the reaction SiFI3* → SiFI2* + I* on Si-terminated CoSi2(111) by rev-vdW-DF2 (remark: not checked against measurements) -> reaction energy for separately adsorbed reactants and products -1.37 eV
GaN, chromium dopant on a gallium site, lowest formation energy configuration for each q by DD-r2SCAN (remark: not checked against measurements) -> relaxation volume in charge state +1 with the Fermi level at the valence band maximum -0.5 Å3, relaxation volume for q = +1, EF at the CBM 5.5 Å3, change in formation energy per unit tensile biaxial strain in the (001) plane for charge state +1 with the Fermi level at the valence band maximum -27 meV/%, strain sensitivity of the charged-state formation energy at the VBM, q = +1, uniaxial tensile stress along [100], signed per unit tensile strain -9 meV/%
the aqueous equilibrium C10H13N2O8³⁻ ⇌ C10H12N2O8⁴⁻ + H⁺, ligand, in any protonation state: ethylenediaminetetraacetate by ωB97M-V/SMD//B3LYP-D4 with no outer waters and a literature proton hydration energy (remark: this method missed its lab check; the method's mean absolute error on like measurements is 3.0 log units) -> pKa (25 °C) 15.1, standard Gibbs free energy change for the reaction at 25 °C 86.4 kJ mol⁻¹
InAs, carbon dopant on an arsenic site, 1E20 defects/cc, defect charge -1, free-carrier scattering off by r2SCAN + T-matrix and Boltzmann transport (remark: this method missed its lab check on dopants that give free carriers; the defect's scattering is probably a little low; the host's gap nearly or wholly closes in this functional) -> 200 K lattice thermal conductivity 26.4 W/m-K, 400 K lattice thermal conductivity 13.4 W/m-K, 600 K lattice thermal conductivity 8.58 W/m-K
reaction cyclo[CH(SiH2)CHCHCHCH]* → cyclo[CH(SiH)CHCHCHCH]* + H* on Ni/Si-terminated NiSi(010) (axes b < a < c) by harmonic transition-state theory on r2SCAN+rVV10//rev-vdW-DF2 (remark: the same calculation in rev-vdW-DF2 missed its lab check on barriers) -> 200 °C forward rate constant, log10(k/s⁻¹) 11.0, 300 °C forward rate constant, log10(k/s⁻¹) 11.4, 400 °C forward rate constant, log10(k/s⁻¹) 11.7, log10 of the backward rate constant in site⁻¹ s⁻¹ at 300 °C and unit coverages 8.0
hydroxylated m-HfO2(-111) (2.3 terminal OH nm⁻², 2.3 bridging OH nm⁻²), reaction O-H* + Ir(acac)3 → O-Ir(acac)2* + Hacac (first ligand exchange), 1.31 nm² supercell by HSE06-D3(BJ)//r2SCAN+rVV10 (remark: r2SCAN+rVV10 missed its lab check on barriers; a structure isn't fully relaxed; crowded by its periodic images) -> transition-state energy relative to the separated reactants 0.16 eV
amorphous indium zinc oxide with an atomic In:Zn ratio of 1:2, O atom (bonded to 2 In and 2 Zn; 2.88 Å from the defect) at interstitial H (charge -1; as H on metal; nearest metals Zn at 1.6 Å, In at 2.0 Å, Zn at 2.3 Å, Zn at 2.8 Å and In at 3.3 Å) by r2SCAN meta-GGA (remark: such values missed their lab check; a learned potential made the glass; usually not the lowest form at this charge) -> ¹⁷O quadrupolar coupling constant C_Q 4.05 MHz, quadrupolar asymmetry 0.08
reduced-density amorphous InGaZnO4 (ρ = 5.53 g cm⁻³), In atom (bonded to 5 O at 2.04 to 2.30 Å), quenched sample no. 5, free of defects by r2SCAN meta-GGA (remark: such values missed their lab check, which had only other elements; a learned potential made the glass) -> ¹¹⁵In nuclear quadrupole coupling constant (C_Q) 176 MHz, quadrupolar asymmetry 0.89